DFT results

Formula  Space group  Method  Result
Nb2CaN4  No. 63  r²SCAN  mean Bader charge (Ca) 1.49 e; mean Bader charge (Nb) 2.44 e; mean Bader charge (N) -1.59 e
SnAu3La  No. 63  r²SCAN  mean Bader charge (La) 1.71 e; mean Bader charge (Au) -0.80 e; mean Bader charge (Sn) 0.70 e